First-principles data

Zn₉CaSr₂(100) (C2/m, #12), 4.5 Å film / GGA-PBEsol (remark: doubtful) / density of states within about 0.2 eV of the Fermi energy: 0.735 states/eV per atom
Sn₂CuNi(11-20) (P-3m1, #164), 8.0 Å film / HSE06 hybrid DFT / density of states within about 0.2 eV of the Fermi energy: 0.466 states/eV per atom
Sn₂CuPd (P-3m1, #164), neutral Sn-on-Pd antisite defect (Sn_Pd), 36-atom cell / r2SCAN meta-GGA / mean radial shift ⟨Δr⟩ of the defect's first neighbours (negative if inward): 0.139 Å / max. displacement of host atoms: 0.195 Å
thallium trichloride (C2/m, #12) / r2SCAN meta-GGA (remark: doubtful: it includes the strain energy of another functional's geometry) / formation enthalpy: -0.9 eV per atom; vs measured: formation enthalpy -315.1 kJ/mol (298.15 K)
alpha-SrSiO3 (C2/c), Ag substituting for Sr (site 2 of 2), 1 in 6 / GGA-PBEsol / cell spin magnetic moment: 1 μB / largest on-site spin moment: 0.451 μB
CaZrV2O8 (I-4m2), (100) surface, 10.5 Å film / HISS+SOC / CBM depth below vacuum: 4.3 eV
CdHg4Se3STe (C2221) / PET-OMat-S (machine-learned potential) / formation enthalpy: -0.2 eV per atom
CsAcS2 (R-3m), (11-20) surface, 11.1 Å film / r2SCAN meta-GGA / CBM depth below vacuum: 1.5 eV
strontium hydride fluoride(101) (P4/nmm, #129), 13.3 Å film / PBEsol+D3 / calculated VBM–CBM gap: 2.9 eV
LaO₂(010) (Immm, #71), 13.2 Å film / HSE06 hybrid DFT / surface energy σ: 0.6 J m-2
Ru₃Ta₂(110) (I4/mmm, #139), 6.7 Å film / r2SCAN meta-GGA / surface energy σ: 2.6 J m-2
ordered InTe₀.₅Se₀.₂₅S₀.₂₅ (R3m, #160), Sb atom occupying a Te lattice site (Sb_Te) (site 1 of 2), 1 in 8 / r²SCAN+rVV10 / substitution energy: 1.5 eV
double perovskite NiMnBi₂O₆ (P2₁/c, #14), Sn atom occupying a Bi lattice site (Sn_Bi), 1 in 8 / HSE06 hybrid DFT / cell parameter a: 5.318 Å / b: 5.573 Å / c: 9.478 Å / average distance from the dopant site to its 8 nearest neighbors: 2.331 Å / volumetric strain based on volume per atom: 0.064 %
BaMgF4, (010) film, about 7 Å thick / OFR2 / CBM depth below vacuum: 1.2 eV
In₈Mg₄Sr (C2/m, #12), neutral vacant In site (Va_In) (14-fold site), 26-atom cell, from the pure elements / r²SCAN+rVV10 / E_form: 0.8 eV
SnCo₂Mn (P4/mmm, #123), Ge atom occupying a Sn lattice site (Ge_Sn), 12.5% Ge / PBEsol+DMFT / maximum long-time d-shell magnetic moment in the paramagnetic phase: 3.527 μB / instantaneous d-shell moment (maximum over sites): 3.680 μB
Bi₂Sn₃PdSr₃ (P31m, #157), neutral Sn-on-Bi antisite defect (Sn_Bi), 27-atom cell, from the pure elements / rSCAN (remark: doubtful: it includes the strain energy of another functional's geometry) / E_form: 0.3 eV
Cs2Cu2SSe (Amm2) / GGA-PBEsol / calculated lowest direct bandgap: 1.460 eV
PtBa₆Sb₂ (P31m, #157), Ge atom occupying a Sb lattice site (Ge_Sb), 1 in 6 / HSE06 hybrid DFT / substitution energy: 1.3 eV
rubidium chloride (R3m, #160), Br atom occupying a Cl lattice site (Br_Cl) (site 2 of 2), 1 in 14 / r²SCAN+D4 / substitution energy: 0.3 eV
2H-molybdenum diselenide (P6₃/mmc, #194), Y atom occupying a Mo lattice site (Y_Mo), 1 in 8 / optB88-vdW (remark: doubtful: the moment doesn't fit the electron count, so bands are partly filled on this k-mesh) / cell spin magnetic moment: 2.063 μB / largest on-site spin moment: 0.422 μB
ordered Co₃Al₁.₅Ga₂.₅ (Pm, #6) / HSE06 hybrid DFT (remark: doubtful: it includes the strain energy of another functional's geometry) / formation enthalpy: -0.1 eV per atom
kyanite (Al₂SiO₅), W atom occupying an Al lattice site (W_Al) (site 1 of 4), 1 in 8 / HSE06 hybrid DFT / calculated widest gap in the density of states around E_F: 3.246 eV / calculated HOMO-LUMO energy gap ΔE_HL: 3.204 eV / cell spin magnetic moment: 3 μB / largest on-site spin moment: 1.638 μB; vs measured: undoped Al2SiO5 (kyanite, P-1): band gap 9.4 eV (300 K, normal-incidence specular reflectance)
LaTaSi3 (P63/mmc), (11-20) surface, 6.2 Å film / optB88-vdW / work function Φ: 4.7 eV